Formula, Case, Theory, Remark, "Transition-state destabilisation relative to the clean surface, both energies referenced to the gas (positive = less stable) [eV]"
surface reaction CH3CH2OH* → CH2CH2OH* + H* over Ru(0001) at a chd coverage of 1.9 per nm², "1.59 nm² cell, chd: 1,3-cyclohexadiene", optB88-vdW//rev-vdW-DF2, the same calculation in rev-vdW-DF2 missed its lab check on clean surfaces' barriers; the clean surface's cell may differ in width, 0.23